Calculated properties

## HfPd2In (P4/mmm, No. 123), lead substitutional on indium, +1.6% biaxial strain in the (001) plane (indexed on the ordered cell), 1 in 8
SOGGA11 results
density of states within about 0.4 eV of the Fermi level: 0.481 states/eV per atom

## Hg2CuTi-type Mn2CoGe
TM results
remark: doubtful
density of states within about 0.4 eV of the Fermi level: 0.646 states/eV per atom
spin polarisation near the Fermi level: 83.94 %
largest spin moment on one atom: 2.754 μB

## FeTi2Si2 (C2/m, No. 12), gallium substitutional on silicon (next to 3 Fe, 1 Si and 5 Ti), on 1 of 12 sublattice sites
DFT-r2SCAN results
remark: doubtful: the average over energy may be far from the value at the Fermi level itself, and can even change the other way
density of states within about 0.4 eV of the Fermi level: 0.602 states/eV per atom

## Nb2AlC MAX phase (P63/mmc), Pt substituting for Nb, 1 in 16
r2SCAN+SOC results
density of states within about 0.4 eV of the Fermi level: 0.369 states/eV per atom

## YbCuPbSe3 (Cmcm, No. 63), neutral lead monovacancy, 36-atom host supercell
DFT-HSE06 results
remark: doubtful
density of states within about 0.4 eV of the Fermi level: 0.597 states/eV per atom

## Pt2Co5Al7 (P2/m, No. 10)
DFT (LDA) results
density of states within about 0.4 eV of the Fermi level: 0.530 states/eV per atom
spin polarisation near the Fermi level: 11.07 %
largest spin moment on one atom: 0.503 μB

## Ca3PdGa3Ge2 (P31m), neutral Pd-on-Ge antisite, 54-atom cell
DFT-r2SCAN results
density of states within about 0.4 eV of the Fermi level: 0.317 states/eV per atom

## Sc6Sn2Ge (P31m, No. 157)
DFT-r2SCAN results
density of states within about 0.4 eV of the Fermi level: 1.164 states/eV per atom

## La3P2S (P-3m1, No. 164)
rMS-RPBEl results
remark: doubtful
density of states within about 0.4 eV of the Fermi level: 0.328 states/eV per atom

## Zr5AlSn3 (P63/mcm, No. 193)
DFT-PBEsol results
density of states within about 0.4 eV of the Fermi level: 0.650 states/eV per atom

## BaCo2Ge2 (I4/mmm, No. 139), zinc substitutional on cobalt, 25% Zn doping
PBEsol+SOC results
density of states within about 0.4 eV of the Fermi level: 0.742 states/eV per atom
net spin moment of the cell: 1.337 μB
largest spin moment on one atom: 0.649 μB
largest orbital moment on one atom, in size: 0.063 μB

## V3B2 (P4/mbm, No. 127), indium substitutional on vanadium (6-fold site), on 1 of 18 sublattice sites
MS1 results
density of states within about 0.4 eV of the Fermi level: 0.412 states/eV per atom